First-principles data

According to DFT (r2SCAN), Nb3VO8 (space group Immm) has a density of states within about 0.4 eV of the Fermi energy of 0.281 states/eV per atom, a degree of spin polarisation around EF of 62.75 % and a max. atomic spin moment ms of 2.170 μB.
At the rev-vdW-DF2 level, CoSBr (space group #59) shows a lattice parameter a of 3.388 Å, a lattice parameter b of 4.394 Å, a c-axis lattice parameter of 7.843 Å, a density of 4.861 g/cm3, a mean NN distance of 2.287 Å and a mean interlayer d-spacing of 7.843 Å.